DFT results

The Ta-F pair (Ta on Cu's site and F on Cu's site) in Cu [Fm-3m] (108-site supercell, 2.01 Å apart, on lattice sites 2.53 Å apart, sharing 4 host neighbours) was studied in r2SCAN, where its d_min(F-Cu) equals 2.45 angstrom and its off-center displacement of F equals 0.37 angstrom.